Computed values

Calculations on Ce-doped rocksalt ZnO with Ce on 4.17% of cation sites and charge-compensating cation vacancies on 4.17% (cell and ions relaxed to zero stress, single Zn$_{44}$Ce$_{2}$O$_{48}$ SQS cell) with GGA-PBEsol (remark: the same calculation in r2SCAN+rVV10 missed its lab check) yield an energy above the wurtzite phase of 179.7 meV per formula unit. Calculations on zinc blende ZnO with Na on 16.7% of the cation sites and B on 16.7% of the cation sites (stress-free, one quasi-random Zn32Na8B8O48 cell) with r²SCAN (remark: not checked against measurements) yield an energy above the wurtzite phase of 15.4 meV per formula unit. With r²SCAN, we obtain for sphalerite-type AlN with Ga and La occupying 12.5% and 12.5% of the cation sublattice, respectively (cell and ions relaxed to zero stress, single Al$_{36}$Ga$_{6}$La$_{6}$N$_{48}$ SQS cell) (remark: not checked against measurements) an energy above the wurtzite phase of 28.7 meV per formula unit. With r²SCAN, we obtain for zinc blende Zn0.67Mg0.33O with Se on 2.08% of the anion sites (stress-free, one quasi-random Zn32Mg16O47Se cell) (remark: not checked against measurements) an energy above the wurtzite phase of 26.8 meV per formula unit. Calculations on layered hexagonal (held flat) Zn0.67Mg0.33O with Be on 4.17% of the cation sites (stress-free, one quasi-random Zn30Mg16Be2O48 cell) with GGA-PBEsol (remark: not checked against measurements) yield an energy above the wurtzite phase of 69.2 meV per formula unit. With DFT-LDA, we obtain for sphalerite-type Al$_{0.75}$Sc$_{0.25}$N with Mg and Hf occupying 4.17% and 4.17% of the cation sublattice, respectively (cell and ions relaxed to zero stress, single Al$_{32}$Sc$_{12}$Hf$_{2}$Mg$_{2}$N$_{48}$ SQS cell) (remark: not checked against measurements) an energy above the wurtzite phase of 112.9 meV per formula unit. With r2SCAN+rVV10, we obtain for rock salt GaN with Dy on 4.17% of the cation sites (stress-free, one quasi-random Ga46Dy2N48 cell) (remark: this method missed its lab check) an energy above the wurtzite phase of 825.3 meV per formula unit. With GGA-PBEsol, we obtain for rock salt Zn0.67Mg0.33O with Se on 8.33% of the anion sites (stress-free, one quasi-random Zn32Mg16O44Se4 cell) (remark: the same calculation in r2SCAN+rVV10 missed its lab check) an energy above the wurtzite phase of 169.6 meV per formula unit. With DFT-LDA, we obtain for layered hexagonal (held flat) ZnO with Mn on 4.17% of the cation sites (stress-free, one quasi-random Zn46Mn2O48 cell) (remark: not checked against measurements; a structure has almost no gap, so the k-mesh may be too coarse) an energy above the wurtzite phase of 118.3 meV per formula unit. With DFT-LDA, we obtain for layered hexagonal AlN co-doped with 4.17 cat% Li and 4.17 cat% P, held flat (cell and ions relaxed to zero stress, single Al$_{44}$Li$_{2}$P$_{2}$N$_{48}$ SQS cell) (remark: not checked against measurements) an energy above the wurtzite phase of 180.3 meV per formula unit. Calculations on zinc blende Zn0.67Mg0.33O with S on 8.33% of the anion sites (stress-free, one quasi-random Zn32Mg16O44S4 cell) with r²SCAN (remark: not checked against measurements) yield an energy above the wurtzite phase of 26.4 meV per formula unit. With HSE06 on r2SCAN+rVV10 geometries, we obtain for sphalerite-type ZnO with Na and Al occupying 4.17% and 4.17% of the cation sublattice, respectively (cell and ions relaxed to zero stress, single Zn$_{44}$Na$_{2}$Al$_{2}$O$_{48}$ SQS cell) (remark: not checked against measurements) an energy above the wurtzite phase of 32.9 meV per formula unit.